With HSE, we obtain for W7S22 (P1) a computed direct band gap of 2.34 eV and a computed band gap including spin-orbit coupling of 1.99 eV.
Calculations on Ag2Pt3TiSe6 (P-3m1) with HSE yield a computed direct band gap of 0.74 eV.